MACE-MPA-0 (machine-learned potential) gives ordered RuP0.5Sb0.5 in Pmn21, no. 31 (remark: without LO-TO splitting) a highest optical phonon frequency at Γ of 328 cm-1.
AM05 predicts that ZrTi3O8 in C222 has a calculated width of the largest electronic gap close to E_F of 2.186 eV and a calculated energy separation between the highest filled and lowest empty states of 2.186 eV.
MACE-MPA-0 (machine-learned potential) gives an ordered TiSi0.5Ge0.5(010) slab in C2/m, no. 12 (3.7 Å film) (remark: doubtful) a surface formation energy of 1.6 J/m².
GGA-PBEsol predicts that a sheet of MoWTeSe3 has a mean NN distance of 2.560 angstrom, a distance between the outermost atomic planes of 3.729 angstrom, an a of 3.277 angstrom, a lattice parameter b of 6.043 angstrom, a mean nearest-neighbour (NN) distance of tellurium for a coordination number of 3 of 2.796 angstrom and a mean nearest-neighbour (NN) distance of selenium for a coordination number of 3 of 2.542 angstrom.